compound & space group & method & shortest nearest-neighbor distance [Å] \\
\hline
monoclinic Cu₃LaP₂ & C2/m, No. 12 & DFT-PBEsol & 2.292 \\
monoclinic BiAlS₂ & P2/c, No. 13 & DFT-r2SCAN & 2.405 \\
La3RuTe & C2/m & DFT-r2SCAN & 2.768 \\
Ti3VC2N2 & C2/m & DFT-r2SCAN & 2.084 \\
monoclinic InRhLa₄ & C2/c, No. 15 & DFT-r2SCAN & 2.808 \\
monoclinic YS₂ & C2/m, No. 12 & DFT-HSE06 & 2.061 \\
monoclinic NiPd₂Te₄ & C2/m, No. 12 & DFT-r2SCAN & 2.642 \\
monoclinic MoWNb & C2/m, No. 12 & DFT-r2SCAN & 2.743 \\
monoclinic CuPd₃Ba₃ & C2/m, No. 12 & DFT-r2SCAN & 2.543 \\
ScIn2GaN4 & Cm & DFT-r2SCAN & 2.152 \\
monoclinic Ag₄La₅ & C2/m, No. 12 & DFT-r2SCAN & 2.913 \\
monoclinic IrYO₄ & P2₁/c, No. 14 & DFT-r2SCAN & 1.923 \\
monoclinic FeZr₂Si₂ & C2/m, No. 12 & DFT-r2SCAN & 2.243 \\
monoclinic PbK₂SeTe & P2₁/m, No. 11 & DFT-HSE06 & 2.681 \\
monoclinic Pd₆Pt₂Nb & C2/m, No. 12 & DFT-r2SCAN & 2.724 \\
CoTe2 & C2/m & DFT-r2SCAN & 2.512 \\